Computed values

At the r2SCAN+rVV10 level, hydroxylated monoclinic ZrO2(-111), with 4.5 bridging OH per nm², after adsorbing 3.0 HF per nm² (1.33 nm² cell) (remark: a rebuilt layer, which a real surface needn't reach; from a provisional projection) shows a pre-modification mean ICOHP of the back bonds to O that survive, at surface Zr that becomes bonded to 1 added F of -4.25 eV and a ⟨ICOHP⟩ of intact Zr–O backbonds, after modification, surface Zr with 1 added F of -3.91 eV.
According to r2SCAN+rVV10//rev-vdW-DF2, CN adlayer on the Si-terminated WSi2(112) surface (tetragonal phase) (1.24 nm² cell) (remark: not checked against measurements; the surface itself rearranges; at best metastable in rev-vdW-DF2; may be far too high, as forms that rebuild the surface were set aside) has an adlayer energy of formation normalized per adsorbate, 14.5 adsorbates per nm², reference gases CH4, NH3 and H2 of 3.27 eV.
At the r2SCAN-D4//ωB97X-D3(BJ) level, the gas-phase dissociative electron attachment e⁻ + Cu(acac)(N2) → Cu(N2) + acac⁻ (acac: acetylacetonato) (remark: not checked against measurements; a ligand is only loosely held, with no true bond) shows a 0 K thermochemical limit for the reaction of 1.90 eV.
According to LAK with a full core hole on r2SCAN geometries, an O atom (neighbours Ga at 1.88 Å (which has 5 O), Zn at 1.95 Å (5 O), In at 2.06 Å (5 O)) in amorphous In-Ga-Zn-O (In:Ga:Zn = 2:1:1) (defect-free, quenched sample 2, 1 eV broadening, energy scale calibrated to ZnO's measured peak) (remark: not checked against measurements; a learned potential made the glass) has a maximum cross-section σ_max of the 1st of 3 O K-edge absorption peaks of 0.96 Mb, an O K-edge absorption cross section at the 2nd of 3 peaks of 0.58 Mb and an O K-edge XANES peak cross-section (peak 3 of 3) of 0.67 Mb.
At the harmonic transition-state theory on RPBE//rev-vdW-DF2 level, the reaction (CH3)2NNH2* → N(CH3)2* + NH2* on Ru(0001) precovered with 1.9 (EtCp) per nm² (1.59 nm² cell) (remark: any barrier to entering the layer is left out; may be too fast, as any rise to the separated fragments isn't counted) shows a log10(sr) at 300 °C, with sr the reactive sticking coefficient without blocking by the layer of -11.6.
According to binary-encounter-Bethe (BEB) theory on Hartree-Fock orbitals with an ωB97M-V threshold, gaseous Nb(NtBu)(OH) (name: (tert-butylimido)(hydroxo)niobium) (remark: not checked against measurements; Hartree-Fock's electronic state may differ from DFT's; a ground state's spin is unsure) has a Maxwellian electron-impact ionization rate coefficient at Te = 2 eV of 1.2e-15 m³/s, a Maxwellian electron-impact ionization rate coefficient at Te = 3 eV of 6.3e-15 m³/s, a Maxwellian electron-impact ionization rate coefficient at Te = 5 eV of 3.2e-14 m³/s and a Maxwellian electron-impact ionization rate coefficient at Te = 10 eV of 1.4e-13 m³/s.
According to r2SCAN with semicore states, an O atom (bonded to 2 In and 2 Ga at 1.92 to 2.15 Å) in amorphous In-Ga-Zn-O (In:Ga:Zn = 1:4:1) (defect-free, quenched sample 1) (remark: such values missed their lab check; a learned potential made the glass) has a nuclear quadrupole coupling constant C_Q of ¹⁷O of 2.33 MHz.
According to RPBE on rescaled r2SCAN geometries, a free-standing (100) slab, 0.84 nm thick, of PtSi in #62 (12 atomic layers, both faces Si-terminated and cut 0.96 Å above the next Pt layer, 300 K, current along [001]) (remark: not checked against measurements) has a ballistic conductance per unit width of 3.68 G₀/nm, a specific ballistic conductance Gb/A of 0.335 ×10¹⁵ S/m², a specific ballistic conductance (G/A) divided by its bulk value of 0.873 and a ratio of electrical conductivity to that of the bulk for a common constant relaxation time of 0.607.